DFT-PBEsol predicts that a two-dimensional (2D) nanosheet of germanium monosulfide has an electron affinity χ of 3.36 eV.